formula & space group & system & theory & remark & surface formation energy [J m-2] \\
\hline
DyAlB₄(101̄1) slab & P6/mmm, no. 191 & - & r²SCAN & - & 1.96 \\
IrTe3 & P21/c & (001) surface & r²SCAN+rVV10 & - & 0.70 \\
BiSn₄PTe₄(312̄) slab & Cm, no. 8 & - & r²SCAN & - & 0.26 \\
Ac₂BiO₂(310) slab & Cmce, no. 64 & - & r²SCAN+rVV10 & - & 0.94 \\
Hf2Sn4Ta2O13 & C2221 & (010) surface & r²SCAN & perhaps lowered by a distortion & 0.88 \\
BaNi2P8 & Imm2 & (112) surface, no spin & r²SCAN & - & 0.37 \\
Mg₂Ti₃O₈(211) slab & P1̄, no. 2 & - & r²SCAN & - & 1.17 \\
NF3 & Fd-3 & (301) surface & r²SCAN+rVV10 & perhaps lowered by a distortion & 0.02 \\
Mg₅Ag₂Sb₄(111) slab & P4̄2m, no. 111 & - & r²SCAN & - & 0.42 \\
LiBe₂InTe₄(110) slab & I4̄, no. 82 & - & r²SCAN+rVV10 & perhaps lowered by a distortion & 0.71 \\
KBaCu₂Sb₂(112̄) slab & P2₁/c, no. 14 & - & r²SCAN+rVV10 & - & 0.70 \\
WMo₂Re(111) slab & Fm3̄m, no. 225 & - & r²SCAN & - & 3.30 \\
Cu5Al9TiS20 & C2/m & (112) surface & r²SCAN & - & 0.64 \\
Hf4SeS3 & P-6m2 & (20-21) surface & r²SCAN & - & 1.65 \\
Al4Si3O12 & I-42d & (101) surface & r²SCAN & - & 1.81 \\
K₂MoO₂F₄(001) slab & Cm, no. 8 & - & r²SCAN+rVV10 & - & 0.34 \\